Computed values

At the PBE+D3(BJ) level, a neutral O vacancy (next to 1 Ge and 2 Sn) in SnGeO4 (space group Cmmm) (24-atom cell, from the pure elements) (remark: doubtful: it includes the strain energy of another functional's geometry) shows a defect formation energy of 3.38 eV. At the r²SCAN level, the (0001) surface of h-MgO (space group P63/mmc) (10.6-Å-thick slab) (remark: doubtful: it includes the strain energy of another functional's geometry) shows an E_surf of 1.02 J/m^2. In the lab, MgO (Fm-3m) shows a mean surface energy of 1 J/m² (298 K, in vacuum or inert gas). At the SCAN level, Zn4TeSeS2 (space group P-42m) shows a V/N of 22.2 Å³ per atom. At the GGA-PBEsol level, a C atom occupying a N lattice site in GaAl3N4 (space group P-43m) (dopant: C, 25%) shows a net μ_spin per cell of 0.991 μ_B and a max. atomic spin moment m_s of 0.293 μ_B. According to GGA-PBEsol, KNaLi6Pb2O8 (space group P1) (remark: doubtful) has a reciprocal of the direction-averaged inverse hole effective mass of 3.975 m₀. At the r²SCAN level, Cd6ZnHg3Se2Te8 (space group C2) shows an enthalpy of formation of -0.48 eV atom⁻¹. According to GGA-PBE, the (10-10) surface of δ-AuSn (space group P63/mmc) (3.8-Å-thick slab) has an average nearest-neighbor distance of 2.794 Å, a film thickness (nucleus to nucleus) of 1.930 Å and a shortest interatomic distance of 2.794 Å. At the GGA-PBEsol level, MgZn2Te3 (space group P-4m2) shows a theoretical largest energy gap near the Fermi level of 1.464 eV and a theoretical E_gap (HOMO-LUMO) of 1.464 eV. At the LDA level, HfGe2TiO8 (space group Pmm2) shows a theoretical largest energy gap near the Fermi level of 1.964 eV and a theoretical E_gap (HOMO-LUMO) of 1.964 eV. At the GGA-PBEsol level, TiSiO4 (space group C2/m) shows a theoretical direct gap E_g,dir of 2.771 eV. At the GGA-PBE level, the (100) surface of PbSi2Ge3 (space group I-4m2) (6.2-Å-thick slab) shows a DOS near E_F (about ±0.2 eV) of 0.255 states/eV per atom. According to MACE-MPA-0 (machine-learned potential), In4PAs2Sb (space group Pmm2) has a Voigt–Reuss–Hill shear modulus of 20.17 GPa, an E_Hill of 53.44 GPa, a Poisson's ratio (Voigt–Reuss–Hill average) of 0.325, a theoretical Vickers hardness (H_v, empirical model) of 3.045 GPa, a longitudinal wave velocity of the polycrystalline aggregate of 3.858 km/s and a shear sound speed (polycrystalline) of 1.965 km/s.